First-principles data

[LC-ωPBE-D3(BJ)/SMD//B3LYP-D4] Si-C bond-breaking step in the aqueous etch of Si(OSiH3)(OH)2-CH3 (cluster model of an organosilicate low-k dielectric) by water aided by ethylenediamine, with 3 extra explicit water molecules and 1 M etchant, via an associative route (remark: this method missed its lab check): Gibbs energy of the reactant complex relative to the separated reactants (25 °C) = 2.5 kJ/mol, Gibbs energy of the first transition state relative to the separated reactants (Si-O forms and H transfer, 25 °C) = 61.6 kJ/mol, Gibbs energy of the intermediate relative to the separated reactants (adduct, 25 °C) = 48.9 kJ/mol, Gibbs energy of the second transition state relative to the separated reactants (Si-C breaks and H transfer, 25 °C) = 154.6 kJ/mol, Gibbs energy of the product complex relative to the separated reactants (25 °C) = -85.1 kJ/mol
[HSE06] beta-Ga2O3 (C2/m), Ta on Ga's site, on the Ga site with 6 O neighbours at a mean 2.00 Å, net spin 0 μB at charge +2 and 1 μB at charge +1 (remark: the host also self-traps holes; from an extrapolated curve; such barriers missed their lab check, and real ones can be far lower): Marcus capture barrier (hole capture at charge +1) = 1.90 eV